When TiGeO4 (Cmmm) (on the lattice of SnGeO4) is calculated with DFT-PBE, the Hill-averaged shear modulus GH is 94.28 GPa, the E_VRH is 228.7 GPa, the polycrystalline Poisson's ratio ν (Hill average) is 0.213, the polycrystalline longitudinal sound velocity is 7.512 km/s and the polycrystalline shear wave velocity is 4.539 km/s. We ran WC on K2PbF4 (I4/mmm) and found that its computed Eg (direct) is 3.415 eV. We ran PBE+D3(BJ) on NiPS3 (C2/m) (+2.4% uniaxial strain along [010]) (remark: not the ground state; doubtful: the average over energy may be far from the value at the Fermi level itself, and can even change the other way) and found that its density of states N(E) averaged over approximately EF ± 0.2 eV is 0.292 states/eV per atom. We ran PET-OMAD-S (machine-learned potential) on GaAl2P3 (Cc) and found that its enthalpy of formation is -0.5 eV per atom. We ran DFT-r2SCAN on Ba2TiSnO6 (P4/mmm) (+1% uniaxial strain along [001]) and found that its mean strain normal to the load axis is -0.246 %. We ran DFT-PBEsol on an isolated sheet of W2MoSe6 (on the lattice of W2MoS6) and found that its ⟨dNN⟩ is 2.501 Å, its distance between the outermost atomic planes is 3.452 Å and its mean bond length between the Se site and its 3 nearest neighbours is 2.502 Å. When VCr2Sn (Fm-3m) is calculated with WC (remark: doubtful: it includes the strain energy of another functional's geometry), the enthalpy of formation is 0.1 eV per atom. We ran DFT-PBE on half-Heusler TiNiSi (remark: without LO-TO splitting) and found that its maximum zone-center phonon frequency (no LO-TO splitting) is 329 cm⁻¹. We ran PBE+D3(BJ) on TiSnS3Se (P3m1) and found that its enthalpy of formation is -0.9 eV per atom. We ran Stillinger-Weber (force field) on HgZn5Se6 (Pm) (+2% biaxial strain in the (001) plane) and found that its energy difference ΔE with respect to the unstrained lattice is 7.160 meV atom⁻¹ and its average in-plane normal stress (+ tensile, − compressive) is 2.426 GPa. We ran PET-MAD-S 1.6 (machine-learned potential) on hexagonal BaTiO3 (P63/mmc) (+2% uniaxial strain along [1-100]) and found that its energy difference ΔE with respect to the unstrained lattice is 3.642 meV atom⁻¹ and its uniaxial stress (tension positive) is 4.370 GPa. When Pb4Sn2S4TeSe (Amm2) is calculated with DFT-PBE, the effective mass of electrons is 0.47 mₑ. We ran PET-MAD-S 1.6+D3(BJ) (machine-learned potential) on Al2B4N5P (Amm2) and found that its min. optical phonon freq. at Γ (imag. as negative) is -183.7 cm⁻¹. We ran CHGNet 0.3.0+D3(BJ) (machine-learned potential) on HfZr3O8 (Amm2) (+0.75% uniaxial strain along [010]) and found that its energy difference ΔE with respect to the unstrained lattice is 0.319 meV atom⁻¹ and its uniaxial stress (tension positive) is 1.242 GPa. When Heusler Ni2MnSn (Fm-3m) is calculated with DFT (LDA), the net magnetization is 0.9 Bohr magnetons per atom. Experiment gives it a saturation moment per atom of 1.05 μB (L2_1 Heusler). When Sb4S3Te3 (Immm) is calculated with MACE-MPA-0 (machine-learned potential) (remark: doubtful: it relaxed to a cell whose proportions differ from the given one's by over 8%), the enthalpy of formation is 0.1 eV per atom.